Within r²SCAN, Sc₄AsTe₄ [I4/m, #87] is found to have a volumetric mass density of 5.24 g/cm³, an E_hull (compound itself excluded from the hull) of 106 meV atom⁻¹, a cohesive energy of 4.50 eV atom⁻¹ and a density of states at the Fermi level of 0.36 per eV per atom.
Experimentally, Tm2O2S (P-3m1) has a density of 8.59 g/cm³ (X-ray). Within r²SCAN+rVV10, thulium oxysulfide [P3̄m1, #164] is found to have a volumetric mass density of 8.66 g/cm³.
Within r²SCAN+U, La16Ni7CoO32 [P2/m] is found to have a volumetric mass density of 6.93 g/cm³ and an E_hull (compound itself excluded from the hull) of 10 meV atom⁻¹.
In experiments on AgAlS2 (chalcopyrite, I-42d), the density is 3.94 g/cm³. silver aluminium sulfide [R3̄m, #166] was studied in r²SCAN+rVV10, where its volumetric mass density equals 4.26 g/cm³, its E_hull (compound itself excluded from the hull) equals 47 meV atom⁻¹ and its cohesive energy equals 4.12 eV atom⁻¹.
Within r²SCAN+rVV10, sodium indate [R3̄m, #166] is found to have a volumetric mass density of 5.77 g/cm³, an E_hull (compound itself excluded from the hull) of -181 meV atom⁻¹ and a cohesive energy of 4.30 eV atom⁻¹.
Within r²SCAN, CuScTi₂S₆ [Cm, #8] (without spin polarization) is found to have a volumetric mass density of 3.38 g/cm³ and a cohesive energy of 4.98 eV atom⁻¹.
Within r²SCAN, La₃InO₆ [R3̄, #148] is found to have a volumetric mass density of 6.17 g/cm³, an E_hull (compound itself excluded from the hull) of 32 meV atom⁻¹ and a cohesive energy of 6.33 eV atom⁻¹.
Within r²SCAN, Ti₂₀Si₅B₃₂ [P6̄2m, #189] is found to have a volumetric mass density of 4.43 g/cm³, an E_hull (compound itself excluded from the hull) of 49 meV atom⁻¹, a cohesive energy of 6.53 eV atom⁻¹ and a density of states at the Fermi level of 0.20 per eV per atom.
Nb2N3 [P-4m2] was studied in r²SCAN, where its volumetric mass density equals 7.36 g/cm³, its cohesive energy equals 6.56 eV atom⁻¹ and its density of states at the Fermi level equals 0.231 per eV per atom.
La₄W₆O₂₃F [P1̄, #2] was studied in HSE, where its volumetric mass density equals 6.44 g/cm³.
LiGdSi₂N₄ [Pca2₁, #29] was studied in r²SCAN, where its volumetric mass density equals 5.16 g/cm³, its E_hull (compound itself excluded from the hull) equals 33 meV atom⁻¹ and its cohesive energy equals 5.66 eV atom⁻¹.
Within r²SCAN, BiIn₃(BO₃)₄ [R3̄c, #167] is found to have a volumetric mass density of 5.89 g/cm³, an E_hull (compound itself excluded from the hull) of 23 meV atom⁻¹ and a cohesive energy of 5.61 eV atom⁻¹.
Within r²SCAN, ScTa₃N₄ [P3̄m1, #164] is found to have a volumetric mass density of 12.53 g/cm³, an E_hull (compound itself excluded from the hull) of 169 meV atom⁻¹, a cohesive energy of 7.32 eV atom⁻¹ and a density of states at the Fermi level of 0.29 per eV per atom.
Experimentally, Ge3As2Te6 (trigonal, R-3m) has a density of 6.29 g/cm³ (X-ray density). Within rev-vdW-DF2, Ge₃As₂Te₆ [P6₃mc, #186] is found to have a volumetric mass density of 6.16 g/cm³ and an E_hull (compound itself excluded from the hull) of 28 meV atom⁻¹.
HfMnB₄ [Cmmm, #65] was studied in r²SCAN, where its volumetric mass density equals 8.74 g/cm³, its E_hull (compound itself excluded from the hull) equals 34 meV atom⁻¹, its cohesive energy equals 6.40 eV atom⁻¹ and its density of states at the Fermi level equals 0.24 per eV per atom.
Within r²SCAN, MgAl2SnN4 [Pc] is found to have a volumetric mass density of 4.39 g/cm³, an E_hull (compound itself excluded from the hull) of 9 meV atom⁻¹ and a cohesive energy of 4.97 eV atom⁻¹.